| Crystal | Space group | Functional | Result |
|---|---|---|---|
| triclinic TlCuHg2F8 | P-1 | r2SCAN+U | Hg 5d orbital occupancy per atom 9.9; barycentre of the filled part of the Hg 5d band referenced to the Fermi energy -5.87 eV; F 2p orbital occupancy per atom 5.7; barycentre of the filled part of the F 2p band referenced to the Fermi energy -4.79 eV |
| cubic RuIrP | F-43m | r2SCAN | Ru 4d orbital occupancy per atom 7.3; barycentre of the filled part of the Ru 4d band referenced to the Fermi energy -2.53 eV; Ir 5d orbital occupancy per atom 7.9; barycentre of the filled part of the Ir 5d band referenced to the Fermi energy -3.24 eV; P 3p orbital occupancy per atom 3.3; barycentre of the filled part of the P 3p band referenced to the Fermi energy -6.05 eV |
| monoclinic Tl6BrCl5 | C2/m | r2SCAN+rVV10 | Tl 6s orbital occupancy per atom 1.9; Tl 6s-band center vs. VBM (occupied states) -3.69 eV; Tl 6p orbital occupancy per atom 0.8; Br 4p orbital occupancy per atom 5.3; Br 4p-band center vs. VBM (occupied states) -1.96 eV; Cl 3p orbital occupancy per atom 5.4 |
| CaVP2O7 | P21/c | r2SCAN+U shifted to the HSE06 gap | optical absorption edge at 1 μm⁻¹ (direct transitions only) 4.69 eV; calculated absorption edge offset above Eg 0.58 eV; optical absorption edge at 10 μm⁻¹ (direct transitions only) 8.01 eV; direct absorption coefficient at 589 nm 0.00 per μm; theoretical maximum power conversion efficiency of a 0.5 μm thick solar cell from direct absorption 0.0 % |